Simulation summary

r2SCAN+rVV10 run on trigonal SnVS3Se [P3m1], at 6 GPa finished: density of electronic states g(E) within roughly 0.2 eV on either side of the Fermi level = 0.280 states/eV per atom, spin polarization near EF = -20.63 %, max. atomic spin moment ms = 1.027 Bohr magnetons
revPBE+D3(BJ) run on orthorhombic indium monoantimonide [Pmmn] finished: density of electronic states g(E) within roughly 0.2 eV on either side of the Fermi level = 0.569 states/eV per atom, avg. Fermi velocity vF = 8.267 10⁵ m/s